compound  space group  system  functional  energy relative to the unstrained cell [meV/atom]  mean in-plane stress, positive in tension [GPa]
Zr2Br3Cl5  P1, No. 1  -2% biaxial strain in the (001) plane  PBE+D3(BJ)  2.321  -0.576